First-principles data

Calculations on triclinic N2IO6Br in No. 1 with DD-r²SCANH with spin-orbit coupling yield a difference between the lowest direct and fundamental band gaps (E_dir − Eg) in DD-r2SCANH of 0.16 eV. Calculations on tetragonal LaTi2PtAl5 in No. 107 with DFT-r2SCAN yield a total magnetic moment per atom of 0.06 Bohr magnetons per atom.